Simulation summary

Compound; Space group; System; Functional; Remark; Result
wurtzite ZnO; P63mc; As on Zn's site, in its lowest form at each charge; hybrid DFT (HSE06); not checked against measurements; "relaxation volume (charge state +3, electron reservoir at the VBM) 15.4 Å^3; relaxation volume for q = +3, EF at the CBM 23.2 Å^3; strain derivative of the defect formation energy, dE_f/dε, for biaxial tension in the (001) plane, q = +3, EF at the VBM -197 meV/%; dE^f/dε under [100] uniaxial tension, charge state +3, EF = EV -55 meV/%"
gallium-doped 4H-SiC (P6_3mc) containing 1.3×10²¹ cm⁻³ of substitutional Ga_Si (2.78% of that sublattice); -; periodic supercell, dopant charge state q = 0, h site next to 4 C, undoped r2SCAN cell parameters, site point group 3m, SOC not included; LAK on r2SCAN geometries; not checked against measurements; calculated undoped host band gap 3.008 eV
InAs; -; nitrogen interstitial; DD-RSH-CAM; "a lower state may be missing; this method missed its lab check on levels"; zero-phonon line energy E_ZPL for capture of a hole by the defect with charge 0 0.36 eV
elementary step Si(CH₃)(OH)* + * → CH₃* + SiOH* on Ru(0001); -; -; harmonic transition-state theory on optB88-vdW//rev-vdW-DF2; the same calculation in rev-vdW-DF2 missed its lab check on barriers; "log10 kf(200 °C) in s⁻¹ 8.5; log10 kf(300 °C) in s⁻¹ 9.3; log10 kf(400 °C) in s⁻¹ 9.8; log10 of the backward rate constant in site⁻¹ s⁻¹ at 300 °C and unit coverages 6.4"
zinc-blende GeSi; -; tin incorporated on the germanium sublattice, modeled as ordered, uncharged defect; PBEsol (partly with r2SCAN force constants) + T-matrix and Boltzmann transport; "the same calculation in r2SCAN missed its lab check; the real, disordered material conducts heat much less well"; "defect concentration for a 10% reduction in lattice thermal conductivity at 300 K 9.5e+18 cm⁻³; defect concentration for a 50% reduction in lattice thermal conductivity at 300 K 1.8e+20 cm⁻³"
S substituting for Co at the Σ9 (221)[1-10] symmetric tilt grain boundary in fluorite CoSi2; -; one segregated atom for every 1.27 nm² of boundary; RPBE; not checked against measurements; E_seg,min (from a substitutional site in bulk CoSi₂, negative if bound) -0.03 eV
N at the asymmetric 52.2° grain boundary (3 -4 0)/(2 -11 10) (Σ75) in CsCl-type NiAl; -; lowest arrangement found, 3.25 solute atoms per nm²; DFT (r2SCAN); may depend on the cell's size; "minimum N-Al internuclear distance 1.86 Å; mean Voronoi volume V_Vor per N impurity atom 10.2 Å^3"
LiMg₂Ga; Fm3̄m, no. 225; r2SCAN-optimized geometry; r2SCAN+SOC; -; ρ₀λ figure of merit in the constant-mean-free-path approximation 24.2 ×10⁻¹⁶ Ω m²
dissociative electron capture by gaseous ZrCl₄(OH₂) to form the ZrCl₄⁻ anion and neutral H₂O; -; -; ωB97M-V//ωB97X-D3(BJ); not checked against measurements; thermochemical threshold Eth(0 K) -1.05 eV
anatase TiO₂; I4₁/amd, no. 141; bismuth incorporated on the titanium sublattice; G0W0@r2SCAN + r2SCAN relaxation energies; "spin-orbit coupling matters here, and is left out; the host's gap is unsure; not converged with the cell's size; not checked against measurements"; (+/-) thermodynamic transition level above the valence band edge 2.31 eV
SiH3(NMe2) adsorbed on Si(100)-(2×1), with one OH and one H on each dimer, and every OH on the same side of the row; -; coverage 0.85 per nm², intact; rev-vdW-DF2//r2SCAN+rVV10; not checked against measurements; Ead (negative values indicate attraction to the surface) -0.62 eV
hexagonal La2O3; P-3m1; Mn on La's site, net spin 1 μB at charge +3 and 2 μB at charge +2; DD-r2SCAN; "the spin is unsure; may be a broken-symmetry spin state; the host also self-traps holes; such values missed their lab check"; vertical absorption energy for exciting a valence band electron to the defect at charge +3 2.22 eV
monoclinic HfO₂(1̄11) hydroxylated to 2.3 bridged and 2.3 terminal OH groups/nm²; -; "C atom (bonded to 3 H and C; one of 2 alike) of intact adsorbed iPrOH, surface coverage 0.76 nm⁻²"; r2SCAN ΔSCF on r2SCAN+rVV10 geometries; not checked against measurements; "core-level C 1s binding-energy shift (relative to C bonded to 3 H and C in gaseous iPrOH) -0.54 eV; initial-state part of the C 1s shift (relative to C bonded to 3 H and C in gaseous iPrOH) 0.49 eV; final-state (screening) part of the C 1s shift (relative to C bonded to 3 H and C in gaseous iPrOH) -1.03 eV"
amorphous Si3N4 with 4.3 NH2 and 4.3 NH per nm²; -; "reaction PhSH → SPh* + H* (by S-H scission, opening one of the surface's Si-N bonds; PhSH = benzenethiol), 1.16 nm² cell"; optB88-vdW//r2SCAN+rVV10; "r2SCAN+rVV10 missed its lab check on barriers; a lower path may exist; its edge-sharing tetrahedra may be unusually reactive; one patch of a glass that a learned potential made; the slab has a lower form"; "surface reaction barrier starting from the adsorbed state 0.70 eV; apparent activation energy relative to the separated reactants -0.20 eV"
gas-phase oxidative addition Rh(C2H4)Cp + CH4 → RhH(C2H4)(CH3)Cp; -; -; CCSD(T)//ωB97X-D3(BJ); "the same calculation in ωB97M-V missed its lab check on activation energies; its basis overbinds saddles with such heavy atoms, so the barrier is probably too low"; ΔH‡ (298 K, singlet path, vs. separated reactants) -12.9 kJ/mol
product complex of the gas-phase ligand exchange Al(CH3CH(CH3)O)(CH3)2 + AlH3 → AlH(CH3CH(CH3)O)(CH3) + AlH2(CH3); -; spin singlet; ωB97M-V//ωB97X-D3(BJ); not checked against measurements; enthalpy minus the summed enthalpies of the isolated reactants, all at 298 K -188.9 kJ/mol
reaction 3 Rh(CH2CHCH2)3(g) + 8 SiH2I2(g) → Rh3Si4(s) + 4 SiI4(g) + 9 CH3CHCH2(g) + 7/2 H2(g); -; -; CCSD(T) with measured sublimation enthalpies and rev-vdW-DF2's formation energy of the solid; -; ΔH_rxn(298 K) -11.75 eV
silver–tantalum neutral-atom pair in isolation; -; lowest electronic state identified; scalar-relativistic r2SCAN; -; "energy of the next electron configuration found above the lowest at 0.45 Å separation 0.31 eV; energy of the next electron configuration found above the lowest at 0.5 Å separation 0.51 eV; energy of the next electron configuration found above the lowest at 0.6 Å separation 0.66 eV; energy of the next electron configuration found above the lowest at 0.7 Å separation 0.22 eV; energy of the next electron configuration found above the lowest at 0.8 Å separation 0.66 eV; energy of the next electron configuration found above the lowest at 0.9 Å separation 0.90 eV"
amorphous In-Ga-Zn oxide (In:Ga:Zn = 2:1:1); -; "In atom (bonded to 4 O; 3.77 Å from the defect) at an O vacancy (charge 0; the missing O was bonded to 2 In, 1 Ga and 1 Zn; nearest metals Zn at 1.4 Å, In at 2.3 Å, In at 2.4 Å, Ga at 2.4 Å and Zn at 3.5 Å)"; DFT (r2SCAN); "such values missed their lab check, which had only other elements; a learned potential made the glass; it may ionize in a larger cell"; "¹¹⁵In quadrupolar coupling constant C_Q -220 MHz; electric field gradient asymmetry parameter 0.68"
a-SiO₂ with a surface OH coverage of 4.1 per nm²; -; "bis(cyclopentadienyl)dimethylhafnium adsorbed on a full inhibitor layer of bis(dimethylamino)dimethylsilane (bound by SiMe2(NMe2)2 + H* → SiC4H12N* + C2H7N; 2.1 per nm²), less one molecule per cell,, lateral cell area: 1.45 nm²"; optB88-vdW//r2SCAN+rVV10; "not checked against measurements; one patch of a glass that a learned potential made; the reference layer relaxed to a lower form; the slab has a lower form"; adsorption energy of the intact molecule, negative when bound -1.10 eV
gaseous LuI3⁻; -; doublet, anion of: lutetium triiodide; ωB97X-D3(BJ); -; "Lu–I interatomic distance (central atom to ligand) 2.788 Å; I–Lu–I interatomic angle 115 °"
ScPt2Si; Cmcm; r2SCAN structure, axes a < c < b; hybrid DFT (HSE06); -; "resistivity–mean free path product for transport along a, constant-λ approximation 12.5 ×10⁻¹⁶ Ω m²; ρ₀λ product along b (constant mean free path approximation) 37.3 ×10⁻¹⁶ Ω m²; (ρ₀λ)_c, constant mean free path 40.3 ×10⁻¹⁶ Ω m²; resistivity-mean free path product ρλ in the constant-λ approximation (from the orientationally averaged conductivity) 22.8 ×10⁻¹⁶ Ω m²"
clean GaN(112̄0) slab; -; "reaction N2H4(g) → N2H3* + H* (dissociative adsorption; N2H3 goes to the Ga atom and H to the N atom) at two bonded surface atoms (bare Ga and bare N), periodic cell with a 1.14 nm² cross section"; HSE06-D3(BJ)//r2SCAN+rVV10; not checked against measurements; "E(pre-reaction complex) − E(surface) − E(gas-phase reactant) -2.04 eV; reaction energy ΔEr with respect to the isolated reactants -2.01 eV"
Si DB backed by three C atoms near the 4H-SiC(0001)/Al₂O₃ interface; -; Si-face (0001) 4H-SiC under study at interface 1 with Al₂O₃, defect depth 0.9 Å in the 4H-SiC; hybrid DFT (HSE06); "one site in one model; this method failed its lab check"; effective electron correlation energy, U_eff, of the defect in charge state 0 0.90 eV
bcc W(110) / FeB-type TiSi(010) junction; -; written bottom/top, 9:2 surface unit cells matched, mismatch strain up to 2.5%, each crystal twisted by 4° from the previous one (close-packed rows); PBEsol+SOC + Landauer transport; "the same calculation in r2SCAN missed its lab check on sharp joins of pure metals; an idealized interface"; "specific resistance 5.46 fΩ m²; mean reflection coefficient for electrons arriving from the bottom W layer 83.3 %; ⟨R⟩ from the top TiSi side 52.5 %; Landauer conductance per unit area 0.1243 ×10¹⁵ S/m²"
an isolated pair of neutral Kr and Ir atoms; -; lowest electronic state found, relative to the separate atoms; scalar-relativistic r2SCAN; "not checked against measurements; lacks spin-orbit coupling, which matters here"; "interaction energy ΔE_int at 1.1 Å 142.7 eV; interaction energy ΔE_int at 1.2 Å 90.56 eV; interaction energy ΔE_int at 1.3 Å 57.95 eV; interaction energy ΔE_int at 1.4 Å 37.20 eV; interaction energy ΔE_int at 1.5 Å 23.84 eV; interaction energy ΔE_int at 1.6 Å 15.22 eV"
3C-SiC; F-43m; Rh on C's site, charge +1, no free-carrier scattering, 1e20 defects/cm³; r2SCAN + T-matrix and Boltzmann transport; "this method missed its lab check on dopants that give free carriers; may not be converged in the phonon mesh"; LTC at 300 K with the defect modelled solely by its mass difference ΔM 206 W/(m K)
amorphous InGaZnO4 of low density (5.24 g/cm³); -; In atom (bonded to 5 O at 2.11 to 2.29 Å), defect-free, quenched sample 1; DFT (r2SCAN); "such values missed their lab check, which had only other elements; a learned potential made the glass"; "¹¹⁵In quadrupolar coupling constant C_Q 359 MHz; electric field gradient asymmetry parameter 0.29"
wurtzite Al₀.₆₇Sc₀.₃₃N with 2.08% Ca and 2.08% Si on the cation sublattice; -; fully relaxed, single Al₃₀Sc₁₆SiCaN₄₈ SQS; r2SCAN+rVV10; -; "κ⊥ (static, perpendicular to c, fixed strain) 9.55; static dielectric constant along c at fixed strain 13.03"
the gas-phase abstraction Ni(EtCp)2 + OH → Ni(cyclo[C(CHCH3)CHCHCHCH])(EtCp) + H2O; -; -; ωB97X-D3(BJ); -; "charge on Ni in the first product from Hirshfeld population analysis 0.18 e; new O–H bond length in the second product 0.96 Å; BO_Mayer(O–H) of the new bond in product 2 1.00; net charge on O in the second product from Hirshfeld population analysis -0.33 e"
Zn at the Cu(111)/3C-SiC(111) coincidence interface with Si-terminated SiC; -; preferred site, area per solute 0.72 nm², surface cell ratio 13:9, relative rotation 13.9°, residual SiC strain -1.4% / -1.4%; DFT (r2SCAN); an idealized interface, with no sites tried inside the SiC; "nearest Cu neighbor distance of the Zn solute 2.52 Å; Bader charge of the Zn solute 0.24 e; Voronoi polyhedral volume of the Zn solute atom 11.8 Å^3"
palladium–mercury neutral-atom pair in isolation; -; lowest state identified, atoms colliding head-on, vs. initial relative kinetic energy; scalar-relativistic Hartree-Fock; not checked against measurements; "minimum internuclear distance at a collision energy of 1 eV 2.265 Å; minimum internuclear distance at a collision energy of 3 eV 2.065 Å; minimum internuclear distance at a collision energy of 10 eV 1.812 Å; minimum internuclear distance at a collision energy of 30 eV 1.560 Å; minimum internuclear distance at a collision energy of 100 eV 1.261 Å; minimum internuclear distance at a collision energy of 300 eV 1.000 Å"